## H diffusion along the Σ5 (001) twist GB in fcc Cu
DFT (PBEsol) results
remark: the same calculation in r2SCAN missed its lab check
segregation energy relative to the most stable site in bulk Cu (negative = favourable): -0.14 eV